{"compound": "zinc-blende CSi", "system": "(110) face, H-passivated thin film, t = 15.5 Å", "method": "DFT-PBEsol", "theoretical E_g (direct) [eV]": 1.593, "expt.": "bulk CSi (cubic, F-43m): smallest direct gap = 6.0 eV (300 K)"}